First-principles data

S on the Cu site at the metastable symmetric Σ5 [001] tilt boundary with (310) boundary plane in θ-CuAl₂, substitutional at a Cu site 1.0 Å from the GB plane, one solute per 0.91 nm² / r2SCAN meta-GGA (remark: not checked against measurements; the solute relaxes over 1 Å off that site) / segregation energy from a substitutional site in bulk CuAl2 (negative if bound) -1.23 eV